First-principles data

Task: estimate the ωB97M-V/SMD//B3LYP-D4 result for the second transition state in the aqueous cleavage of the Si-H bond of Si-H on the dimer of a nine-atom cage cut from Si(100) and capped with H (a cluster model of silicon) by F⁻ (3 further explicit waters, etchant at 1 mol/L, associative path; at this point: Si-F forms, Si-O breaks and 3 H transfers).
Answer: Wiberg bond index of the Si–H bond to the leaving group 0.74, central Si atomic charge (IAO) 0.65 e, leaving H atom charge (IAO) -0.26 e and Wiberg index of the developing Si···F bond 0.25

Task: estimate the harmonic transition-state theory on rev-vdW-DF2 result for H₂* + O* → OH* + H* on W(110) (remark: this method missed its lab check on barriers).
Answer: log10 of the forward rate constant in s⁻¹ at 200 °C, per site at unit coverages 2.1, log10 of the forward rate constant in s⁻¹ at 300 °C, per site at unit coverages 3.9, log10 of the forward rate constant in s⁻¹ at 400 °C, per site at unit coverages 5.2 and log10 of the reverse rate coefficient in s⁻¹ per surface site at 300 °C, for unit coverages of the reacting species 7.4

Task: estimate the r²SCAN result for interstitial H near the interface of amorphous HfO2 on amorphous InGa3Zn2O8 (3.3 Å into the amorphous InGa3Zn2O8 from interface 2, bonded to 1 O at charge +1, bonded to 1 O at charge -1, Fermi level at the VBM of amorphous InGa3Zn2O8, against H2 molecules) (remark: one site in one model; includes a wider rearrangement of the stack; the H stays a proton, with its electrons on the stack's own atoms; not converged with the cell's size; not checked against measurements).
Answer: ΔHf (q = -1) 2.99 eV

Task: estimate the HSE06 result for a Rh atom occupying a Si lattice site (Rh_Si) in β-silicon nitride (total spin moment of 3 μB in the -2 charge state and 2 μB in the -3 charge state, with a metastable structure in the -3 charge state) (remark: one charge is never the lowest (negative U)).
Answer: ε(-2/-3) − Ev 4.89 eV and Ec − ε(-2/-3) 0.88 eV